Computed values

Crystal	Symmetry	Case	Functional	E$_{strain}$ [meV atom⁻¹]	Half-trace of the in-plane stress tensor (compression negative) [GPa]
ScGaZnO$_{4}$	R3m	ε$_{biax}$ = -0.75% in the (0001) plane	rVV10	1.401	-2.215